Within MACE-MPA-0+D3(BJ) (machine-learned potential), Al2Ga3As3PSb [C2] is found to have a compression modulus of 76 GPa.

GaSI [Pmn21] was studied in rVV10, where its compression modulus equals 21 GPa.

Ru2WV3 [Cmmm] was studied in PET-OMat-S (machine-learned potential), where its compression modulus equals 236 GPa.

awaruite (Ni3Fe) was studied in DFT (r2SCAN), where its compression modulus equals 210 GPa.

Sc3AsTe [P21/m] was studied in DFT (PBEsol), where its compression modulus equals 77 GPa.

Within DFT (PBEsol), ScFe4As2 [P42/mnm] is found to have a compression modulus of 172 GPa.

Within DFT (r2SCAN), ordered LaAl0.75Ga0.25 [C2/m] is found to have a compression modulus of 55 GPa.

Within MACE-MPA-0+D3(BJ) (machine-learned potential), Be2Si2As3P [C2] is found to have a compression modulus of 93 GPa.